DFT results

compound, space group, system, method, result
Ag15InSn4, "P4/mmm, tetragonal", "neutral vacant Sn site (site 1 of 2), 40-site supercell, all Δμ = 0 relative to the elemental phases", SevenNet-l3i5 (machine-learned potential), energy of formation 0.70 eV
CdZn3S4, Cm, "(010) surface, 9.6 Å film", HSE06 hybrid DFT, ionization energy 6.74 eV
NiO, "R-3m, rhombohedral", "Si substitutional on O, 1-in-32 replacement", AK13, total spin magnetic moment of the cell 0.001 Bohr magnetons; maximum site-projected spin moment 1.529 Bohr magnetons
Sc6As2Se3S, "C2, monoclinic", -, PET-OMAD-S (machine-learned potential), transverse elastic wave velocity in the polycrystal 3.216 km/s; elastic-constant Debye temperature TD 396.9 K
(100)-oriented Ti5ZnSb2 surface, "I4/mcm, tetragonal", t_film = 10.4 Å, MACE-MPA-0 (machine-learned potential), γ_surf 1.32 J m⁻²
Zr4CN3, "P4/mmm, tetragonal", "Ge substitutional on C, 1-in-4 replacement", r2SCAN+D3(BJ), substitutional energy 4.14 eV
Pd2AuSi4, R-3m, "(11-20) surface, 9.7 Å film", r2SCAN meta-GGA, mean nearest-neighbour (NN) spacing 2.416 angstrom; film thickness (nucleus to nucleus) 7.688 angstrom; shortest nearest-neighbor distance 2.325 angstrom
Tl2HfSe3, P21/m, -, BLYP, calculated minimum direct energy gap 0.771 eV
ZnSnSbBi, R3m, "(11-20) surface, 4.5 Å film", EV93, calculated E_gap 0.61 eV
(110)-oriented WNi2Cu surface, "P4/mmm, tetragonal", t_film = 3.8 Å, MS0, workfunction 4.68 eV
Y5Ni2As, Fmmm, "neutral As interstitial, 32-atom cell", DFT (PBEsol), DOS near EF (about ±0.4 eV) 0.908 states/eV per atom
YNi4Sn6, "I-42m, tetragonal", -, r2SCAN+rVV10, DOS near EF (about ±0.4 eV) 0.515 states/eV per atom